| compound | space group | system | functional | remark | defect formation enthalpy ΔHf [eV] |
|---|---|---|---|---|---|
| magnesium vanadium indium sulfide (Mg2VIn3S8) | R-3m | neutral Mg-on-In antisite (Mg(In)), vs. pure elements, 28 atoms/cell | r2SCAN meta-GGA | doubtful: the reference from which the result counts may be unsound | -1.07 |
| Si7Ge2Sn5 | P1 | neutral Si-on-Sn antisite (Si(Sn)) (site 3 of 5), vs. pure elements, 42 atoms/cell | PET-OMat-S (machine-learned potential) | - | -0.06 |
| gallium aluminum antimonide (Ga6AlSb7) | P1 | neutral Ga-on-Sb antisite (Ga(Sb)) (site 2 of 7), vs. pure elements, 28 atoms/cell | r2SCAN meta-GGA | - | 1.51 |
| zirconium cobalt nickel silicide (Zr2CoNi3Si4) | P-4m2 | neutral Ni-on-Co antisite (Ni(Co)), vs. pure elements, 40 atoms/cell | DFT (PBEsol) | - | -0.05 |
| Pb2Cd2SSe3 | P1 | neutral Cd-site vacancy (V(Cd)) (next to 2 S and 2 Se), vs. pure elements, 32 atoms/cell | DFT (PBEsol) | - | 2.87 |
| niobium tungsten titanium carbide (NbWTi2C4) | R-3m | neutral W-on-Nb antisite (W(Nb)), vs. pure elements, 32 atoms/cell | AM05 | doubtful: it includes the strain energy of another functional's geometry | 1.14 |
| cesium indium sulfide (CsIn5S8) | C2/m | neutral S-site vacancy (V(S)) (site 4 of 4), vs. pure elements, 28 atoms/cell | HSE06 hybrid DFT | - | 2.33 |
| strontium chromium niobium oxide (Sr2CrNbO6) | C2/m | neutral O self-interstitial (O(i)), vs. pure elements, 30 atoms/cell | r2SCAN+rVV10 | not the ground state; doubtful: it includes the strain energy of another functional's geometry | 1.51 |
| hafnium zirconium nitride (Hf6Zr2N) | Fm-3m | neutral Hf-site vacancy (V(Hf)), vs. pure elements, 36 atoms/cell | TPSS | doubtful: it includes the strain energy of another functional's geometry | 3.01 |
| Zr-V-Ni compound Zr2VNi3 | R-3m | neutral Ni-on-vanadium antisite (Ni(V)), vs. pure elements, 24 atoms/cell | MS1 | doubtful: it includes the strain energy of another functional's geometry | -0.76 |
| TlCdSbBr6 | P312 | neutral Br-site vacancy (V(Br)), vs. pure elements, 27 atoms/cell | BLYP | doubtful: it includes the strain energy of another functional's geometry | 2.08 |
| mercury niobium fluoride (Hg2NbF6) | P-31m | neutral Hg-site vacancy (V(Hg)), vs. pure elements, 27 atoms/cell | DFT-LDA | doubtful: it includes the strain energy of another functional's geometry | 0.36 |
| Sc-Hf-Zn compound Sc2HfZn6 | P6/mmm | neutral Hf-on-Sc antisite (Hf(Sc)), vs. pure elements, 27 atoms/cell | vdW-DF3-opt2 | doubtful: it includes the strain energy of another functional's geometry | 0.43 |
| HfTa3V8 | P3m1 | neutral Ta vacancy (next to 1 Hf, 3 Ta and 12 V), 36-atom cell, from the pure elements | SevenNet-l3i5 (machine-learned potential) | - | 3.97 |
| V-Al compound V15Al | Pm-3m | neutral vanadium-site vacancy (v(V)) (site 1 of 4), supercell of 32 atoms, under aluminum-rich conditions | DFT-LDA | doubtful: it includes the strain energy of another functional's geometry | 3.01 |
| HgZn4S2Te3 | Cm | neutral S-on-Te antisite (S(Te)) (next to 1 Hg and 3 Zn), vs. pure elements, 30 atoms/cell | DFT (PBEsol) | - | -0.56 |
| copper gallium aluminum oxide (CuGa4AlO8) | F-43m | neutral Al-on-Ga antisite (Al(Ga)), vs. pure elements, 28 atoms/cell | SevenNet-0 (machine-learned potential) | - | -2.89 |
| rubidium iridium fluoride (Rb2IrF6) | Fm-3m | neutral Rb-site vacancy (V(Rb)), vs. pure elements, 36 atoms/cell | SevenNet-0 (machine-learned potential) | - | 4.37 |
| Nb-W compound NbW | P4/nmm | neutral Nb-site vacancy (V(Nb)), supercell of 32 atoms, under tungsten-rich conditions | r2SCAN+SOC | doubtful: it includes the strain energy of another functional's geometry | 3.94 |
| La-Mn-Pt compound La2MnPt9 | P4/mmm | neutral Mn-on-Pt antisite (Mn(Pt)) (site 1 of 4), vs. pure elements, 24 atoms/cell | TM | doubtful: it includes the strain energy of another functional's geometry | -0.46 |
| titanium indium sulfide (Ti2InS) | R3m | neutral In-site vacancy (V(In)), vs. pure elements, 28 atoms/cell | r2SCAN meta-GGA | - | 2.38 |
| AgIn2Te3I | P1 | neutral Te-on-I antisite (Te(I)), vs. pure elements, 28 atoms/cell | BEEF-vdW | doubtful: it includes the strain energy of another functional's geometry | 1.19 |
| Au-Ag-Ga compound Au8Ag3Ga2 | Cmmm | neutral Ga-on-Au antisite (Ga(Au)) (9-fold site), vs. pure elements, 26 atoms/cell | DFT (PBEsol) | - | 0.03 |
| calcium aluminum germanide (CaAl3Ge) | P1 | neutral Al-site vacancy (V(Al)) (site 2 of 3), vs. pure elements, 25 atoms/cell | HSE06 hybrid DFT | doubtful: it includes the strain energy of another functional's geometry | 0.32 |